La-Ni-Ga compound La₂Ni₅Ga₃ [Ibam] / r2SCAN / resistivity × MFP, worst axis: 23.4 ×10⁻¹⁶ Ω m²
Sc-Ag-In compound Sc₄Ag₃In [R3̄m] / r2SCAN / resistivity × MFP, worst axis: 12.7 ×10⁻¹⁶ Ω m²
Mo₄GaAlC₂ (molybdenum gallium aluminum carbide) [P6̄m2] / r2SCAN / resistivity × MFP, worst axis: 30.7 ×10⁻¹⁶ Ω m²
TiFeRh6 [P4/mmm] / r2SCAN / resistivity × MFP, worst axis: 11.0 ×10⁻¹⁶ Ω m²